crystal & space group & case & method & remark & result & experimental value \\
\hline
titanium monosilicide (TiSi) & Cmmm, no. 65 & (010) face, thickness t = 10.3 Å & GGA-PBEsol & - & surface energy 1.39 J/m2 & - \\
ordered SrSe$_{0.5}$S$_{0.5}$ & P4/mmm, no. 123 & (110) face, thickness t = 12.4 Å & PBE+D3(BJ) & doubtful: it includes the strain energy of another functional's geometry & surface energy 0.54 J/m2 & - \\
tetratantalum hafnium pentacarbide (HfTa$_4$C$_5$) & C2/m, no. 12 & (100) face, thickness t = 13.7 Å & r2SCAN meta-GGA & doubtful: it includes the strain energy of another functional's geometry & surface energy 3.72 J/m2 & - \\
V$_3$CN$_2$ & P-3m1, no. 164 & neutral carbon vacancy (Vac$_{\mathrm{C}}$), calculated in a cell of 24 atoms & GGA-PBE & - & density of states within about 0.4 eV of the Fermi level 0.750 states/eV per atom & - \\
tungsten(VI) sulfide (WS$_3$) & P4/ncc, no. 130 & sheet, 1L & rev-vdW-DF2 & - & electron affinity 4.86 eV & - \\
CaHgSb & P-62m, no. 189 & (10-10) face, thickness t = 6.9 Å & GGA-PBEsol & - & mean distance to the nearest neighbour 3.075 Å; distance between the film's outermost nuclei 5.277 Å; shortest distance between two atoms 2.908 Å & - \\
Fe$_2$Pt$_8$Co$_5$Ni & I-42m, no. 121 & - & EAM (force field) & - & transverse speed of sound in a polycrystal 1.961 km/s; elastic Debye temperature 281.1 K & - \\
lithium borocarbide (LiBC) & P6$_3$/mmc, no. 194 & (11-20) face, thickness t = 8.2 Å & r2SCAN meta-GGA & doubtful: it includes the strain energy of another functional's geometry & surface energy 2.83 J/m2 & - \\
manganese monoselenide (MnSe) & R-3m, no. 166 & - & rSCAN & - & largest spin moment on one atom 4.292 μB & - \\
PdNiP & P31m, no. 157 & neutral nickel-on-palladium antisite defect (Ni$_{\mathrm{Pd}}$), calculated in a cell of 27 atoms & LAK & - & density of states within about 0.4 eV of the Fermi level 0.497 states/eV per atom & - \\
In$_2$AlSb$_3$ & P3m1, no. 156 & (11-20) face, thickness t = 4.5 Å & HSE06@PBE & - & calculated band gap 1.67 eV & - \\
PdCo$_3$Ni$_3$AgIn$_4$ & Pm, no. 6 & - & GGA-PBEsol & doubtful: it includes the strain energy of another functional's geometry & formation energy 0.12 eV/atom & - \\
InGaAl2O6 & R3 & - & r2SCAN meta-GGA & - & hole mass (harmonic mean over directions) 1.830 m_e & - \\
BeZn2S2Te & Imm2 & (010) surface, 7.8 Å film & GGA-PBE & - & ionization energy 4.87 eV & - \\
Fe$_2$PCl & - & sheet & DFT-LDA & doubtful: differences from other cells or methods may come from unequal k-meshes, smearings or other settings & largest spin moment on one atom 1.975 μB & - \\
Ga2AlBAs4 & P3m1 & Ge substituting for Al, 1 in 9 & GGA-PBEsol & - & calculated gap between filled and empty levels 0.000 eV & - \\
ordered Mg$_{0.5}$Cd$_{0.25}$Zn$_{0.25}$S & R3m, no. 160 & phosphorus dopant on a sulfur site (P$_{\mathrm{S}}$) (next to 1 Mg and 3 Zn), sublattice concentration 1/16 & HSEsol & - & calculated gap between filled and empty levels 0.840 eV & - \\
Ti4N4Cl3Br & Fmm2 & free-standing 2D crystal, 1 layer thick & r2SCAN+D3(BJ)-ATM & doubtful & ionization energy 6.80 eV & - \\
yttrium(III) oxide (Y$_2$O$_3$) & Pccn, no. 56 & (010) face, thickness t = 18.2 Å & r2SCAN meta-GGA & - & mean distance to the nearest neighbour 2.165 Å; distance between the film's outermost nuclei 16.79 Å; shortest distance between two atoms 2.018 Å & - \\
ordered Al$_{0.25}$Ga$_{0.75}$N & Cm, no. 8 & (010) face, thickness t = 6.3 Å & DFT-LDA & doubtful: it includes the strain energy of another functional's geometry & surface energy 2.24 J/m2 & - \\
DyCoSi & Pnma, no. 62 & (100) face, thickness t = 3.5 Å & GGA-PBE & - & surface energy 1.30 J/m2 & - \\
Nb$_2$Mn & - & (0001) film, parent-cubic {111} orientation, thickness of about 11 Å, with replacement of the outermost niobium by titanium & GGA-PBEsol & - & density of states within about 0.2 eV of the Fermi level 1.216 states/eV per atom; largest spin moment on one atom 0.000 μB & - \\
LiBiHfTiO$_6$ & R3, no. 146 & - & LAK & - & mean electron effective mass 0.90 m_e & - \\
zinc-blende BP & F-43m & - & GGA-PBEsol & - & shear modulus (Hill average) 163.6 GPa; Young's modulus (Hill average) 371.2 GPa; elastic constant C11 346.2 GPa; elastic constant C12 80.76 GPa; elastic constant C44 188.2 GPa & shear modulus 136 GPa, Young's modulus 324 GPa, C11 315 GPa (cubic, single crystal, 298 K), C12 100 GPa (293 K), C44 160 GPa (zincblende, 298 K, Brillouin scattering) \\